Computed values

An In atom (with a share of the trapped electrons; neighbours O at 2.09, 2.18, 2.26 and 2.38 Å; nearest metal In at 2.84 Å; 1.64 Å from the defect) at an O vacancy holding one H (charge -1; as H on metal; the missing O was bonded to 3 In; nearest metals In at 1.6 Å, In at 1.9 Å, In at 2.1 Å, Zn at 3.0 Å and Zn at 3.3 Å) in a-InGaZnO4 at a low density of 4.75 g/cm³ was studied in LAK on r2SCAN geometries (remark: such values missed their lab check, which had only other elements; a learned potential made the glass; it may ionize in a larger cell; metals trap two of the electrons, and in HSE06 such forms are almost never as stable as charge +1; the sign means little, as η is near 1), where its quadrupole coupling C_Q of ¹¹⁵In equals 258 MHz and its field-gradient asymmetry η equals 0.94. An In atom (bonded to 5 O and 1 H; to 5 O without the defect; 2.24 Å from the defect) at interstitial H (charge -1; as H on metal; nearest metals In at 1.9 Å, In at 2.2 Å, In at 2.5 Å, In at 3.4 Å and In at 3.6 Å) in amorphous In-Ga-Zn oxide (In:Ga:Zn = 10:1:1) was studied in r²SCAN (remark: such values missed their lab check, which had only other elements; a learned potential made the glass; usually not the lowest form at this charge; includes a lasting rearrangement of the glass), where its quadrupole coupling C_Q of ¹¹⁵In equals 174 MHz and its field-gradient asymmetry η equals 0.55. An In atom (bonded to 6 O; 3.55 Å from the defect) at an O vacancy holding one H (charge +1; as H on metal; the missing O was bonded to 3 In and 1 Zn; nearest metals Zn at 1.7 Å, In at 2.2 Å, In at 2.5 Å, In at 2.6 Å and In at 3.4 Å) in a-InGaZnO (In:Ga:Zn = 3:1:2) was studied in LAK on r2SCAN geometries (remark: such values missed their lab check, which had only other elements; a learned potential made the glass; includes a lasting rearrangement of the glass), where its quadrupole coupling C_Q of ¹¹⁵In equals -84 MHz. An In atom (bonded to 5 O at 2.03 to 2.36 Å) in a-InGaZnO (In:Ga:Zn = 3:2:1) (pristine, quenched model 1) was studied in HSE06 on r2SCAN geometries (remark: such values missed their lab check, which had only other elements; a learned potential made the glass), where its quadrupole coupling C_Q of ¹¹⁵In equals -410 MHz.